DFT results

Ga$_2$O$_3$ with an amorphous structure, Ga atom (bonded to 4 O at 1.82 to 1.89 Å), non-defective cell, melt-quench realization 6
functional: HSE06 on r2SCAN geometries
remark: such values missed their lab check; a learned potential made the glass
⁷¹Ga C_Q: 15.1 MHz